CsCl-type ZrCu was studied in PBEsol, where its atomic volume equals 16.8 A^3/atom. Within PET-OMat-S (machine-learned potential), Fe3Ag3Se4 (Cm) is found to have a lowest zone-center optical phonon frequency (negative if imaginary) of 36.14 1/cm. Within PET-OMAD-S (machine-learned potential), PbMoCSn (Pmm2) is found to have a formation energy from the elements of 0.76 eV/atom. Within HSE06@PBE, HfZrO4 (P-4m2) (+3% biaxial strain in the (001) plane) is found to have a calculated band gap of 5.68 eV. InAl₂Sb₃ (indium aluminum antimonide) (P3m1) was studied in optB88-vdW, where its atomic volume equals 32.5 A^3/atom. Within PET-MAD-S 1.6 (machine-learned potential), Zr3Mo3Bi2 (R32) (-3% biaxial strain in the (0001) plane, other dimensions held) is found to have an E(ε) − E(0) of 41.72 meV per atom and an avg. in-plane stress (+ = tension) of -12.38 GPa. KNa₂Cl₃ (potassium sodium chloride) (Immm) was studied in PBEsol, where its atomic volume equals 24.9 A^3/atom. Within r2SCAN, Al₂PAs (P3m1) (+0.75% (0001) biaxial strain) is found to have a lowest zone-center optical phonon frequency (negative if imaginary) of 53.02 1/cm, a direction-averaged optical dielectric constant of 7.788, a mean long-wavelength refractive index of 2.791 and a birefringence (ne − no) of -0.013. Within PBE, In₂TeS (R3̄m) is found to have an atomic volume of 27.4 A^3/atom. Ti₃VO₈ (titanium vanadium oxide) (Cm) (-2% (001) biaxial strain) was studied in r2SCAN, where its cell length a equals 11.96 Å, its lattice constant b equals 3.666 Å, its length of lattice vector c equals 6.617 Å, its D_calc equals 3.852 g/cm^3, its avg. NN distance rNN equals 1.824 Å and its shortest bond length from V to its first coordination sphere equals 1.668 Å. VTaC₂ (vanadium tantalum carbide) (R3̄m) ((101̄0) in-plane biaxial strain of +3%, no out-of-plane cell relaxation) was studied in PBE, where its avg. NN distance rNN equals 2.175 Å, its shortest bond length from Ta to its first coordination sphere equals 2.222 Å and its largest Ta–ligand distance in the first coordination shell equals 2.248 Å. CdSiN₂ (P6̄m2) (with the lattice vectors of ZnSiN₂) was studied in LDA, where its DOS(EF) equals 0.348 states/eV per atom. Al4NPAs2 (Cm) (+1.5% biaxial strain in the (001) plane) was studied in GFN1-xTB (tight binding), where its E(ε) − E(0) equals 2.855 meV per atom and its avg. in-plane stress (+ = tension) equals 1.589 GPa. Within PET-OMAD-S (machine-learned potential), Ga₅In₂P₂Sb₅ (Cm) is found to have a formation energy from the elements of -0.13 eV/atom. indium sesquitelluride (C2/m) was studied in rev-vdW-DF2 (remark: doubtful: it includes the strain energy of another functional's geometry), where its formation energy from the elements equals -0.20 eV/atom. In experiments on In2Te3 (F-43m), the formation enthalpy is -45.8 kcal/mol, or -0.397 eV/atom (298 K). Pt₃PdGe₂Si₂ (Pm) (-1.2% (001) biaxial strain) was studied in PBE, where its mean density of states in a window of roughly ±0.2 eV centred on EF equals 0.273 states/eV per atom, its E(ε) − E(0) equals 3.262 meV per atom and its avg. in-plane stress (+ = tension) equals -2.611 GPa.